| Formula | Symmetry | Case | Method | Remark | Result |
|---|---|---|---|---|---|
| C6H10CdCl4N2 | P21/c | free holes | r2SCAN + spin-orbit coupling | - | Seebeck coefficient α for a doping density of 1e+18/cm³ at 600 K 670 μV K⁻¹; Seebeck coefficient α for a doping density of 1e+19/cm³ at 600 K 472 μV K⁻¹; Seebeck coefficient α for a doping density of 1e+20/cm³ at 600 K 281 μV K⁻¹; Seebeck coefficient α for a doping density of 1e+21/cm³ at 600 K 117 μV K⁻¹ |
| ZrP2O7 | Pnnm | electrons | HSE06 + spin-orbit coupling | - | Seebeck coefficient α for a doping density of 1e+18/cm³ at room temperature -480 μV K⁻¹; Seebeck coefficient α for a doping density of 1e+19/cm³ at room temperature -284 μV K⁻¹; Seebeck coefficient α for a doping density of 1e+20/cm³ at room temperature -114 μV K⁻¹; Seebeck coefficient α for a doping density of 1e+21/cm³ at room temperature -59 μV K⁻¹ |
| CaSnTeO6 | P312 | holes | r2SCAN + spin-orbit coupling | The holes are so heavy that they may hop rather than move in bands, which the calculation assumes | Seebeck coefficient α for a doping density of 1e+18/cm³ at 600 K 840 μV K⁻¹; Seebeck coefficient α for a doping density of 1e+19/cm³ at 600 K 642 μV K⁻¹; Seebeck coefficient α for a doping density of 1e+20/cm³ at 600 K 444 μV K⁻¹; Seebeck coefficient α for a doping density of 1e+21/cm³ at 600 K 249 μV K⁻¹ |
| Be1 Te4 Zn3 | I-42m | - | r2SCAN+rVV10 | - | 1D u_rms(Zn) at 298 K 0.115 Å; 1D u_rms(Be) at 298 K 0.111 Å; 1D u_rms(Te) at 298 K 0.097 Å |